DFT results

Calculations on wurtzite AlN with Mg on 25% of the cation sites and Hf on 25% of the cation sites (stress-free, one quasi-random Al24Mg12Hf12N48 cell, uniform polarization reversal through the layered hexagonal structure) with HSE06 on r2SCAN+rVV10 geometries yield a calculated bandgap (at the transition state) of 2.32 eV.